HSE06 on r2SCAN+rVV10 geometries gives vacancy-compensated Sc-doped Pca2₁ ZrO2, Sc on 6.25% of cation sites and vacancies on 1.56% of O sites (clamped to the polar phase's (001) plane at -3% biaxial strain, in its own lowest orientation, one quasi-random Zr30Sc2O63 cell) (remark: not checked against measurements) an energy relative to the polar orthorhombic Pca2_1 film of -56.8 meV per formula unit.

RPBE on r2SCAN+rVV10 geometries predicts that single Sn atom on freestanding monolayer 1H-MoS2 with one Mo and its six coordinating S atoms removed (remark: the same calculation in r2SCAN+rVV10 missed its lab check; the empty opening is metastable) has a −ΔE_ads at the most stable site, relative to the free atom of 6.60 eV and an energy of the lowest-energy site referenced to the adatom on the pristine sheet of -5.97 eV.

ωB97X-D3(BJ) gives the gas-phase oxidative addition Rh(Me-amd)(CO)2 + H2 → RhH2(Me-amd)(CO)2 (Me-amd: N,N'-dimethylacetamidinate) a hydrogen–hydrogen distance for the ruptured bond in the reaction product of 2.06 Å, a product Mayer bond order (MBO) for the broken H–H bond of 0.00, a Rh-H distance in the product (new bond) of 1.56 Å, a Mayer bond order of the new Rh-H bond in the product of 0.92 and a partial charge on the product's rhodium atom (Hirshfeld scheme) of 0.29 e.

r2SCAN+rVV10 predicts that one Kr atom in a-C:H (36 at.% H, C96H54) (at one cell's bottleneck, centred 1.64 Å from the nearest atom of the undisturbed glass, closest contact Kr to H 2.14 Å) (remark: not checked against measurements; the glass is a bond-switching model) has an ETS − E_gas for permeation (TS: highest point of the easiest path through the glass, gas: free-gas reference state) of 2.37 eV, a bottleneck energy of the easiest diffusion path through the glass, relative to the most stable site of 2.77 eV and a ΔZPE (permeation barrier) of 0.02 eV.

HSE06-D3(BJ)//r2SCAN+rVV10 predicts that the etch step *AlF2 + HF(g) → *AlF2-F + H (on 1 O) (HF splitting its H-F bond) on fluorinated α-Al2O3(0001), with 5.1 terminal F and 5.1 bridging F per nm² (1.37 nm² cell) (remark: not checked against measurements; a higher saddle may lie on the way) has a reaction barrier measured from the adsorbed initial state of 0.68 eV and a transition-state energy relative to the separated reactants of -0.06 eV.

LC-ωPBE-D3(BJ)/SMD//B3LYP-D4 predicts that the aqueous cleavage of the Ti-O bond of Ti(OH)2F-OTi(OH)3 (a cluster model of TiO2) by F⁻ (3 further explicit waters, etchant at 1 mol/L, a path on which the metal first binds the new group) (remark: this method missed its lab check; the change with temperature is unreliable; the metal has fewer neighbors than in many solids, so may react far more easily than its film; the metal may hold too few waters; ωB97M-V's barriers on metals are below measured ones; forms with a further bridge, which can be much lower, were left out) has a log10 of the pseudo-first-order Eyring rate constant per bond in s⁻¹ at 80 °C and 1 mol/L etchant of 6.3.

DFT-LDA gives P42/nmc HfO2 containing 3.12 cation% Si and non-compensating O vacancies on 1.56% of the O sublattice (stress-free, one quasi-random Hf31SiO63 cell) (remark: the same calculation in r2SCAN+rVV10 missed its lab check; the cell is held, and may deform if free; linear only in small fields; functionals disagree widely) a direction-averaged clamped-strain static permittivity of 42.0, a smallest principal component of the clamped static dielectric tensor of 21.3, an intermediate principal clamped static permittivity ε^S of 50.1 and a maximum principal value of the clamped static dielectric tensor (constant strain) of 54.6.

RPBE gives V_Si on the Si/Zr-terminated (001) surface of CrB-type ZrSi (ideal cut) (remark: not checked against measurements; may depend on the cell's size; this ideal face wouldn't be stable in equilibrium) an effective formation energy (stoichiometric bulk reference, 300 °C) of 1.62 eV.

r²SCAN gives a Ga atom (bonded to 4 O; 2.76 Å from the defect) at interstitial H (charge -1; as a hydroxyl; nearest metals Ga at 2.3 Å, Ga at 2.8 Å, In at 2.9 Å, Zn at 2.9 Å and In at 3.3 Å) in amorphous mixed oxide of indium, gallium and zinc in the atomic proportions 2:2:1 (remark: not checked against measurements; a learned potential made the glass; metals trap two of the electrons, and in HSE06 such forms are almost never as stable as charge +1; includes a lasting rearrangement of the glass; without the cell's charged background, about 0.2 eV higher per unit of positive charge; with the core hole its sign may differ) a Ga 1s binding energy shift without final-state effects, relative to the Ga average in the defect-free film of 0.16 eV and a change in the atom's initial-state Ga 1s binding energy on introducing the defect of 0.15 eV.

ωB97X-D3(BJ) gives gaseous SiEtCl3⁺ (doublet, cation of: trichloro(ethyl)silane) a centre-to-ligand Si–C distance of 2.171 Å, a centre-to-ligand Si–Cl distance of 1.979 Å, a smallest carbon–silicon–chlorine angle of 101 degrees, a largest angle subtended at Si by C and Cl of 102 degrees and a bond angle ∠(Cl–Si–Cl) of 116 degrees.

r²SCAN gives an O atom (bonded to 3 In; 2.69 Å from the defect) at interstitial H (charge -1; as a hydroxyl; nearest metals In at 2.6 Å, In at 2.8 Å, Zn at 2.8 Å, In at 2.9 Å and Zn at 3.0 Å) in amorphous mixed oxide of indium, gallium and zinc in the atomic proportions 4:2:3 (remark: not checked against measurements; a learned potential made the glass; it may ionize in a larger cell; metals trap two of the electrons, and in HSE06 such forms are almost never as stable as charge +1; without the cell's charged background, about 0.2 eV higher per unit of positive charge; with the core hole its sign may differ) an O 1s binding energy shift without final-state effects, relative to the O average in the defect-free film of -0.55 eV and a change in the atom's initial-state O 1s binding energy on introducing the defect of -0.10 eV.

PBE0-D3(BJ) predicts that the gas-phase reaction RuF → Ru + F (remark: not checked against measurements; spin-orbit coupling is treated only roughly) has a reaction enthalpy for bond cleavage at 298 K of 393.7 kJ mol⁻¹ and a ΔS(298 K, 1 bar) for the reaction of 105 J/(mol K).